Calculated properties

HSE06 gives an interstitial H$_2$ molecule in amorphous In-Ga-Zn oxide (In:Ga:Zn = 3:2:1) (mean over sites beside voids) (remark: a learned potential made the glass; not checked against measurements) a minimum energy barrier for one H$_2$ hop to another site at charge 0 of 0.91 eV.